## Si2SnGeO8 [Cmm2], neutral O vacancy (next to 1 Ge, 1 Si and 1 Sn), 24-atom cell, from the pure elements
MACE-MPA-0 (machine-learned potential) results
formation energy: 4.95 eV

## PtNiGe2 [Pmn21]
PW91 results
density of states within about 0.2 eV of the Fermi level: 0.330 states/eV per atom

## hafnium diselenide (HfSe2), two-dimensional (2D) nanosheet
revTPSS results
ionization energy: 5.58 eV

## nickel monoaluminide (NiAl) [P6/mmm, no. 191], (10-11) slab, 10.5 Å film
DFT (PBE) results
remark: doubtful: it includes the strain energy of another functional's geometry
surface energy: 2.44 J/m²